Calculated properties

## gamma-silicon nitride
PBE+D4 results
remark: doubtful: it includes the strain energy of another functional's geometry
energy relative to the P31c structure: 83.67 meV/atom